Computed values

formula & system & method & remark & result \\
\hline
interstitial F at the Σ5 (210)[001] symmetric tilt grain boundary in L12 Al$_3$Sc & most favorable interstitial site, 1 solute per 1.12 nm² of boundary & r2SCAN & not checked against measurements & segregation energy relative to an interstitial site in bulk Al$_3$Sc (negative = favourable) -1.07 eV \\
interstitial H in the subsurface of Si-terminated CoSi$_2$(111) & 10.1 H/nm² adlayer (5 per cell), weakest-bound atom placed in its most stable position at most 2.58 Å beneath the surface, all others adsorbed & rev-vdW-DF2 & this method missed its lab check on pure metals; the thin clean slab is slightly more stable with its upper planes slid & energy relative to adsorbed H 1.25 eV \\